DFT results

the gas-phase dissociative electron attachment e⁻ + ZnMe(Me-amd) → Zn(Me-amd)⁻ (rearranged) + CH3, Me-amd: N,N'-dimethylacetamidinato by PBE0-D3(BJ)//ωB97X-D3(BJ) (remark: not checked against measurements) -> thermodynamic threshold (T = 0 K) 1.77 eV
F interstitial in an amorphous In-Zn mixed oxide (In:Zn = 1:1 by moles of metal), site occupied as fluoride at defect charge -1, F bound 2.15 Å from In and 2.22 Å from Zn, electron chemical potential at the CBM, ½F2 reference state by DD-PBE0 (remark: a learned potential made the glass; not checked against measurements; one site in one model) -> E^f (q = -1) -3.13 eV
the fcc Cu(111) / 7.5 F atoms per nm² / fcc Cu(111) junction, listed from the bottom up, close-packed rows parallel, the two leads twinned by LAK + Landauer transport (remark: the same calculation in r2SCAN missed its lab check on sharp joins of pure metals; an idealized interface) -> area-specific resistance 1.14 fΩ m², mean electron reflection probability 56.1 %, area-normalised Landauer conductance, G/A 0.4906 ×10¹⁵ S/m²
gaseous ScCl2(OEt), name: dichloro(ethoxo)scandium by ωB97M-V//ωB97X-D3(BJ) (remark: not checked against measurements) -> vertical ionisation energy (VIE) 10.67 eV, adiabatic IP 9.84 eV, EA_vert 0.94 eV, adiabatic EA 1.24 eV, VDE of the anion 1.48 eV
gas-phase reaction SeMe(NH2) → SeMe + NH2 by CCSD(T)//PBE0-D3(BJ) (remark: not checked against measurements) -> BDE at 298 K 237.2 kJ/mol
gaseous TeHBr⁻, doublet, anion of: bromohydridotellurium by ωB97X-D3(BJ) -> Te–H separation 1.649 angstrom, Te–Br separation 3.026 angstrom, Br–Te–H angle 84 deg
amorphous SiO2 with a surface OH density of 4.1 nm⁻², Si atom (in a molecule with no bond to the surface; bonded to N and 3 C; one of 2 alike) of intact adsorbed SiMe3(NHSiMe3), at a coverage of 0.69/nm² by r2SCAN ΔSCF on r2SCAN+rVV10 geometries (remark: its lab check passed, but had no case like this; one small patch, and a learned potential made the glass; the surface is metastable, as it has a lower form) -> Si 2p3/2 core-electron binding energy (CEBE) from the adsorbate-free substrate's vacuum level on a scale anchored to one measured line 105.75 eV, Si 2p3/2 core-level shift with respect to the substrate line -3.11 eV, initial-state term of ΔE_B(Si 2p3/2) relative to the substrate line -2.72 eV, Si 2p3/2 core-level shift from the substrate line (final-state part only) -0.39 eV
clean Au(111) single-crystal surface, ordered monolayer of the phosphonic acid C6H7O3P (R-PO(OH)2 → RPO3H* + ½ H2, R = phenyl), coverage 3.43 molecules nm⁻², 1 per surface cell by optB88-vdW on rev-vdW-DF2 geometries (remark: not checked against measurements; noisy by about 0.05 eV; without the herringbone reconstruction) -> work function of the unfunctionalized surface 5.47 eV
vanadium (space group Im-3m, cubic), glide on (110) with slip vector 1/2[1-11], in-plane biaxial strain of −2% (negative = compressive) by LDA on r2SCAN geometries (remark: not checked against measurements) -> unstable SFE with out-of-plane relaxation only 735 mJ/m²
isolated neutral C–Nb atom pair, lowest-energy state found, separate α and β spatial orbitals by scalar-relativistic r2SCAN -> ⟨S**2⟩ at r = 0.4 Å 3.76, ⟨S**2⟩ at r = 0.45 Å 3.76, ⟨S**2⟩ at r = 0.5 Å 3.75, ⟨S**2⟩ at r = 0.6 Å 3.75, ⟨S**2⟩ at r = 0.7 Å 3.75, ⟨S**2⟩ at r = 0.8 Å 3.76
Co(CO)(NO) adsorbed on Co/Si-terminated CoSi(100) precovered with 15.4 Si per nm², 1.17 nm² cell by rev-vdW-DF2 (remark: this method missed its lab check on clean surfaces; the surface itself rearranges; the layer rearranges into a higher form than its reference, and a lower one may exist) -> formation energy with Co(s), CH4(g), H2O(g), NH3(g) and H2(g) as reference species 2.92 eV, shift in adsorption energy vs. the clean surface (positive if weaker) 0.12 eV
CH3C(CH2)OH adsorbed on Ir(211) by detailed balance with unit sticking on r2SCAN+rVV10//rev-vdW-DF2 (remark: the same calculation in rev-vdW-DF2 missed its lab check on binding energies) -> log10(k_des/s⁻¹) at 200 °C -7.7, log10(k_des/s⁻¹) at 300 °C -3.3, log10(k_des/s⁻¹) at 400 °C -0.2
isolated Mo(ads) on biaxially strained Ru(0001) (ε = −1.5%, compressive) by RPBE (remark: the same calculation in r2SCAN+rVV10 missed its lab check on metal adatoms) -> adatom adsorption energy, E_ads = E(slab+atom) − E(slab) − E(atom) -4.698 eV
unsupported 2-cation-layer (001) slab cleaved from ferroelectric o-HfO2 (Pca21), polar along c, 1 F⁻_ads (positive face) and 1 F_O (negative face) per 26 Å² surface cell, polarity labels refer to the as-cut slab by r2SCAN+rVV10 (remark: not checked against measurements; the film left that phase as it relaxed, and what it became depends on the search) -> mean nearest-neighbor cation–anion distance in cation layer 1 from the polarization's positive face 2.029 angstrom, mean nearest-neighbor cation–anion distance in cation layer 2 from the polarization's positive face 2.080 angstrom
underdense amorphous InGaZnO4 of density 4.75 g/cm³, O atom (bonded to 1 In, 1 Ga and 1 Zn; 3.94 Å from the defect) at an O vacancy holding two H (charge +2; as one H on metal and a hydroxyl; the missing O was bonded to 2 In, 1 Ga and 1 Zn; nearest metals Zn at 2.0 Å, Ga at 2.1 Å, In at 2.6 Å, In at 2.7 Å and Ga at 3.3 Å) by DFT (r2SCAN) (remark: such values missed their lab check; a learned potential made the glass) -> ¹⁷O C_Q 5.62 MHz, asymmetry parameter η of the electric field gradient tensor 0.46
LaCl2Br → LaClBr + Cl (gas phase) by CCSD(T)//ωB97X-D3(BJ) (remark: not checked against measurements) -> bond dissociation energy D_0 5.29 eV